Crystal; Case; Functional; Remark; Initial-state ΔBE(O 1s) vs. the O mean in the defect-free film [eV]; Defect-induced initial-state shift in the O 1s binding energy of the same atom [eV]
amorphous InGaZnO4; "O atom (bonded to 2 In and 1 Ga; 3.72 Å from the defect) at an O vacancy holding one H (charge +1; as H on metal; the missing O was bonded to 2 In, 1 Ga and 1 Zn; nearest metals In at 2.0 Å, Zn at 2.1 Å, Ga at 2.2 Å, In at 2.8 Å and Zn at 3.2 Å)"; r2SCAN; "not checked against measurements; a learned potential made the glass; without the cell's charged background, about 0.2 eV higher per unit of positive charge; with the core hole its sign may differ"; 0.16; 0.05